First-principles data

Task: estimate the transition-state theory on rev-vdW-DF2//r2SCAN+rVV10 result for the etch step *WO2 + *Cl → WO2Cl(g) (the W is an adatom, and takes Cl from the terrace) on W(110) with a terrace Cl coverage of 3.5 nm⁻² (1.13 nm² cell) (remark: not checked against measurements; a higher saddle may lie on the way; the products lie above the transition state).
Answer: lg(k/s⁻¹) for passage over the barrier at 25 °C -2.1, lg(k/s⁻¹) for passage over the barrier at 250 °C 4.4 and lg(k/s⁻¹) for passage over the barrier at 600 °C 7.8

Q: What does HSE06 give for HfO2:Sc (Pca2₁, 18.8% cation-site substitution, 4.69% of O sites vacant for charge balance) (stress-free, one quasi-random Hf26Sc6O61 cell, single domain, axis 1 the long one and 3 along the polarization as counted from fluorite) (remark: not checked against measurements; the polar phase is strongly distorted; a more distorted form of the stress-free polar phase is lower; functionals disagree widely)?
A: The e33 is 0.26 C/m².

Q: What does r2SCAN+rVV10 give for (Lu, Ta) co-doped monoclinic ZrO2 (P21/c) with 3.12% Lu and 3.12% Ta on the cation sites (stress-free, one quasi-random Zr30LuTaO64 cell) (remark: not checked against measurements)?
A: The energy difference from the polar Pca2_1 phase, E − E(Pca2_1) is -33.0 meV per formula unit.

Task: estimate the detailed balance with unit sticking on rev-vdW-DF2 result for the CH3CCH adsorbate on Mo(111) (remark: this method missed its lab check on binding energies).
Answer: log10 k_des (s⁻¹) at 200 °C -16.4, log10 k_des (s⁻¹) at 300 °C -10.5 and log10 k_des (s⁻¹) at 400 °C -6.3